- AlAgMgSe$_3$ (Cm), [010] axis strained by -3%, remaining dimensions unchanged: GW (G0W0 from HSE06) calculated direct band gap 2.536 eV
- GaIn$_2$BNP$_3$ (P1), under biaxial strain of +2% in the (010) plane: evGW@r²SCAN calculated direct band gap 0.671 eV